Calculated properties

Calculations on an N atom (bonded to 2 C and Hf, and to Hf of the surface) of intact adsorbed HfCp(NMe2)3 on hydroxylated monoclinic HfO2(001) surface (7.6 bridging OH/nm²) (adsorbed at a surface density of 0.95 × 10¹⁴ per cm²) with HSE06 ΔSCF on r2SCAN+rVV10 geometries (remark: its lab check passed, but had no case like this; partly dissociated, with a bond stretched by over 18%; at best metastable, as a reacted form is lower) yield a N 1s core ionization energy (relative to the vacuum level of the surface with no adsorbate, calibrated using one experimental peak) of 402.67 eV.

Calculations on an N atom (in a molecule with no bond to the surface; bonded to H and 2 Si; accepting an H bond from O, donating an H bond to O) of intact adsorbed SiMe3(NHSiMe3) on dimerized Si(100) (2×1) fully covered by OH/H pairs, one per dimer, with the OH groups in line along one side of the row (adsorbed at a surface density of 0.85 × 10¹⁴ per cm²) with r2SCAN ΔSCF on r2SCAN+rVV10 geometries (remark: its lab check passed, but had no case like this; the surface is metastable, as it has a lower form) yield a N 1s core ionization energy (relative to the vacuum level of the surface with no adsorbate, calibrated using one experimental peak) of 402.37 eV.

Calculations on an N atom (in C10H26MoN3O; bonded to H, C and Mo) of the adsorbed product of the step O-Mo(NtBu)2(NMe2)* + H2O → O-Mo(NtBu)(NHtBu)(NMe2)(OH)* (earlier: Mo(NtBu)2(NMe2)2 binds at O-H and loses NMe2 as HNMe2) on (101)-oriented α-cristobalite SiO2 with a single-silanol surface concentration of 4.9 × 10¹⁴ cm⁻² (adsorbed at a surface density of 0.61 × 10¹⁴ per cm²) with r2SCAN ΔSCF on r2SCAN+rVV10 geometries (remark: its lab check passed, but had no case like this; the product may have lower forms) yield a N 1s core ionization energy (relative to the vacuum level of the surface with no adsorbate, calibrated using one experimental peak) of 403.74 eV.

With r2SCAN ΔSCF on r2SCAN+rVV10 geometries, we obtain for a surface N atom (bonded to H and 3 Ti, and to Hf of the adsorbate; donating an H bond to F; level with the adsorbate-free surface's top heavy atom; one of 3 alike) beside intact adsorbed HfF4 on (111) face of TiN with NH filling all positions of the missing next nitrogen layer (adsorbed at a surface density of 1.08 × 10¹⁴ per cm²) (remark: its lab check passed, but had no case like this; an idealized termination) an EB(N 1s) (EF = 0, calibrated to one experimental line) of 396.75 eV, a N 1s BE shift from the substrate signal of -0.46 eV, a N 1s XPS shift due to initial-state effects, measured from the substrate's own peak of -1.01 eV and a ΔBE_final(N 1s) vs. substrate peak of 0.55 eV.

Calculations on an N atom (bonded to 2 C and Al; one of 3 alike) of intact adsorbed Al(NMe2)3 on Ir(111)-(2×2)-O (θ = 1/4, fcc sites) (adsorbed at a surface density of 0.98 × 10¹⁴ per cm²) with RPBE ΔSCF on r2SCAN+rVV10 geometries (remark: its lab check passed, but had no case like this) yield an EB(N 1s) (EF = 0, calibrated to one experimental line) of 397.75 eV.

Calculations on an N atom (in C8H26HfN4; bonded to H, 2 C and Hf; donating an H bond to O; one of 2 alike) of reacted Hf(NMe2)4 (turned into C8H26HfN4 (with H2 from the slab, on O)) on AlN(0001) with its top Al layer fully capped by OH and H2O in a 3:1 ratio (adsorbed at a surface density of 1.00 × 10¹⁴ per cm²) with r2SCAN ΔSCF on r2SCAN+rVV10 geometries (remark: its lab check passed, but had no case like this; the slab has an unscreened polarization field; the surface is metastable, as it has a lower form; the slab's own field lowers the top's lines by roughly 0.55 eV against the substrate's; other products may be lower) yield a N 1s core ionization energy (relative to the vacuum level of the surface with no adsorbate, calibrated using one experimental peak) of 405.17 eV, a N 1s BE shift from the substrate signal of 3.39 eV and a N 1s XPS shift due to initial-state effects, measured from the substrate's own peak of 2.54 eV.

With PBEsol ΔSCF on r2SCAN+rVV10 geometries, we obtain for a surface N atom (bonded to 2 H and Si, and to Zr of the adsorbate; 0.2 Å above the adsorbate-free surface's top heavy atom) beside the adsorbed product of the step N-H* + Zr(NEtMe)4 → N-Zr(NEtMe)3* + HNEtMe on β-Si3N4(0001) slab terminated by 6.0 NH2 and 6.0 NH per square nanometer of surface (adsorbed at a surface density of 0.67 × 10¹⁴ per cm²) (remark: its lab check passed, but had no case like this; the product may have lower forms) a N 1s core ionization energy (relative to the vacuum level of the surface with no adsorbate, calibrated using one experimental peak) of 402.46 eV and a N 1s BE shift from the substrate signal of 1.91 eV.

With RPBE ΔSCF on r2SCAN+rVV10 geometries, we obtain for an N atom (in C8H21N2Si; bonded to H, C and Si) of reacted SiH2(NHtBu)2 (split into C8H21N2Si (on O) and H (on Mo)) on (110) surface of molybdenum with a 2×1 superstructure of oxygen in threefold hollows at half-monolayer coverage (adsorbed at a surface density of 0.55 × 10¹⁴ per cm²) (remark: its lab check passed, but had no case like this; other products may be lower) an EB(N 1s) (EF = 0, calibrated to one experimental line) of 398.55 eV.